{"formula": "single Sn atom adsorbed on Cu(111)", "xc": "r2SCAN+rVV10", "shortest adatom–Cu bond length at the saddle point of the hop with the lowest activation energy [Å]": 2.52, "vertical distance above the clean surface's outermost atom at the saddle of the minimum-barrier hop [Å]": 2.08, "q_Bader(TS), lowest-barrier hop [e]": 0.37, "abs(m_s) of the adatom from Hirshfeld partitioning, saddle point of the lowest-barrier hop [μ_B]": 0.00}